Calculated properties

1. trigonal Ta6CoSn2 (P31m): TASK near-Fermi-level density of states (DOS, window half-width ≈ 0.4 eV) 0.503 states/eV per atom
2. Ba6Ga5O (R-3c), neutral Ga vacancy (4-fold site), 24-atom cell: rev-vdW-DF2 (remark: doubtful: the average over energy may be far from the value at the Fermi level itself, and can even change the other way) near-Fermi-level density of states (DOS, window half-width ≈ 0.4 eV) 0.630 states/eV per atom
3. Ca2Sc2AlZn7 (Pm), far pair: MS-PBEl (remark: doubtful: the average over energy may be far from the value at the Fermi level itself, and can even change the other way) near-Fermi-level density of states (DOS, window half-width ≈ 0.4 eV) 0.510 states/eV per atom
4. C14 HfFe2 (P63/mmc), Nb substituting for Hf, 1 in 12: GGA-PBEsol near-Fermi-level density of states (DOS, window half-width ≈ 0.4 eV) 1.029 states/eV per atom, spin polarisation of the electronic states near the Fermi level -9.76 %, net spin magnetic moment per cell 32.34 μB, highest spin moment of any atom 1.646 μB
5. Cu4O3 (I41/amd), N substituting for O (site 1 of 2), 8.33% N: r²SCAN near-Fermi-level density of states (DOS, window half-width ≈ 0.4 eV) 0.238 states/eV per atom, spin polarisation of the electronic states near the Fermi level -35.30 %, net spin magnetic moment per cell 1 μB, highest spin moment of any atom 0.574 μB
6. monoclinic TiMo3STe7 (Pm), neutral antisite Mo on the Te sublattice (Mo_Te) (site 4 of 7), calculated in a cell of 24 atoms: r²SCAN near-Fermi-level density of states (DOS, window half-width ≈ 0.4 eV) 0.520 states/eV per atom
7. PtCu3 (Pm-3m), Ga substituting for Pt, 1 in 8: HSE near-Fermi-level density of states (DOS, window half-width ≈ 0.4 eV) 0.184 states/eV per atom
8. rhombohedral Ta4Nb2VC7 (R3m), Si replacing C (Si_C) (site 6 of 7), dopant: Si, 14.3%: optB88-vdW near-Fermi-level density of states (DOS, window half-width ≈ 0.4 eV) 0.461 states/eV per atom
9. rhombohedral Ca4RhAg3 (R-3m), neutral Ag vacancy (V_Ag) (next to 3 Ag, 8 Ca and 3 Rh), calculated in a cell of 32 atoms: vdW-DF-C09 near-Fermi-level density of states (DOS, window half-width ≈ 0.4 eV) 0.514 states/eV per atom
10. MgZrPtAg (F-43m): GGA-PBEsol near-Fermi-level density of states (DOS, window half-width ≈ 0.4 eV) 0.629 states/eV per atom
11. tetragonal TaNb14Sn (P4/mmm): TM near-Fermi-level density of states (DOS, window half-width ≈ 0.4 eV) 1.162 states/eV per atom
12. HfTa4Sb4 (I4/m): GGA-PBEsol near-Fermi-level density of states (DOS, window half-width ≈ 0.4 eV) 0.462 states/eV per atom, mixing enthalpy with respect to I4/m Hf5Sb4 and I4/m Ta5Sb4 41.06 meV per atom
13. Ni6AuAg3In2 (P3m1), neutral Au interstitial, 36-atom cell: AM05 near-Fermi-level density of states (DOS, window half-width ≈ 0.4 eV) 1.015 states/eV per atom
14. fluorite-type platinum dialuminide, Lu replacing Pt (Lu_Pt), substitution level 1/16: HSE near-Fermi-level density of states (DOS, window half-width ≈ 0.4 eV) 0.315 states/eV per atom
15. VPdS2 (P-6m2), neutral S vacancy, 36-atom cell: r2SCAN+rVV10 near-Fermi-level density of states (DOS, window half-width ≈ 0.4 eV) 0.593 states/eV per atom
16. NiAs-type scandium monotelluride, Pb replacing Sc (Pb_Sc), substitution level 1/24: OFR2 near-Fermi-level density of states (DOS, window half-width ≈ 0.4 eV) 0.805 states/eV per atom